Computed values

formula, symmetry, system, theory, remark, result
AgCuSnSe3 (silver copper tin selenide), Cm, -, PBE+D3, doubtful, average DOS within approximately ±0.2 eV of the Fermi level 0.105 states/eV per atom
ordered Si0.5Ge0.5, P63/mmc, -, GFN1-xTB (tight binding), -, average DOS within approximately ±0.2 eV of the Fermi level 0.487 states/eV per atom; average v_F 6.343 10⁵ m/s; energy relative to the P3m1 phase 378.9 meV/atom
HgSnSeTe, Pm, -, DFT-LDA, -, average DOS within approximately ±0.2 eV of the Fermi level 0.441 states/eV per atom
Pt2AgZn, Pmmm, -1% biaxial strain in the (100) plane, WC, -, average DOS within approximately ±0.2 eV of the Fermi level 0.335 states/eV per atom; average v_F 8.115 10⁵ m/s
MnP-type nickel monosilicide, -, "under biaxial strain of +1.6% in the (001) plane, other dimensions fixed", DFT-LDA, -, average DOS within approximately ±0.2 eV of the Fermi level 0.270 states/eV per atom
AuCu3-type Tl3La, -, -, DFT (PBE), -, average DOS within approximately ±0.2 eV of the Fermi level 0.585 states/eV per atom; average v_F 5.872 10⁵ m/s; Voigt–Reuss–Hill shear modulus 19.66 GPa; Young's modulus E in the Hill approximation 51.38 GPa; C11 64.38 GPa; C12 34.24 GPa
NaSrTa2O6 (sodium strontium tantalum oxide), Cmmm, +1% equibiaxial strain in (001), DFT (PBEsol), -, average DOS within approximately ±0.2 eV of the Fermi level 0.165 states/eV per atom; energy relative to the unstrained structure 2.276 meV/atom; mean in-plane stress (negative in compression) 2.579 GPa
GeSb2Se2Te2, R-3m, -1.5% equibiaxial strain in (0001), DFT (PBEsol), -, average DOS within approximately ±0.2 eV of the Fermi level 0.175 states/eV per atom; energy relative to the unstrained structure 2.305 meV/atom; mean in-plane stress (negative in compression) -0.819 GPa